formula, space group, method, enthalpy of mixing ΔH_mix from the P4/mmm end members RbCl2F and KCl2F [meV per atom]
KRbCl4F2, #123, DFT-r2SCAN, 4.913